Simulation summary

At the HSE06 level, C10H18O2 [C2] shows a theoretical least direct gap of 6.02 eV and a theoretical band gap with spin-orbit coupling of 5.95 eV.